Relaxed structures from a DFT study of the gas-phase protolysis CoCl2 + HCOOH → Co(HCOO)Cl + HCl

They can include metastable forms and fragments. Learned potentials proposed many of the starting structures.

A free molecule (1 C, 1 Cl, 1 Co, 1 H and 2 O atoms, quartet), relaxed in ωB97X-D3(BJ):
6
pbc="F F F"
Co 0.82 0.845 -0.087
Cl 2.303 2.369 -0.261
O -0.518 -0.116 1.09
C -0.812 -0.835 0.09
H -1.581 -1.624 0.175
O -0.212 -0.638 -1.007

The reactants' complex (1 C, 2 Cl, 1 Co, 2 H and 2 O atoms, quartet), relaxed in ωB97X-D3(BJ):
8
pbc="F F F"
Co 1.125 1.218 0.027
Cl 2.857 1.951 1.028
Cl -0.581 1.889 -1.202
O 0.55 -0.672 0.482
C -0.488 -1.29 0.242
H -0.616 -2.321 0.612
O -1.506 -0.856 -0.432
H -1.341 0.081 -0.757
